First-principles data

## CoNiSi2 [P21]
r2SCAN results
theoretical band gap: 0.00 eV

## GaBP2 [P3m1], (11-20)-plane biaxial strain: +1.6%
evGW0@r2SCAN results
theoretical band gap: 0.95 eV

## KPrS2 [R-3m]
r2SCAN+SOC results
theoretical band gap: 0.85 eV

## PdTeBr [C2/m]
GW (G0W0 from HSE06) results
theoretical band gap: 1.41 eV

## LiAg2TaSe4 [P-42m]
HSE06 results
theoretical band gap: 2.27 eV

## AlGaNb2O8 [Cm]
r2SCAN results
theoretical band gap: 3.94 eV

## Ti2Cr2CN3 [Cmm2], uniaxially strained by +1% along [001]
HSE06 results
theoretical band gap: 0.00 eV

## Sc2CI2 [P-3m1]
HSE06+D3(BJ) results
theoretical band gap: 0.56 eV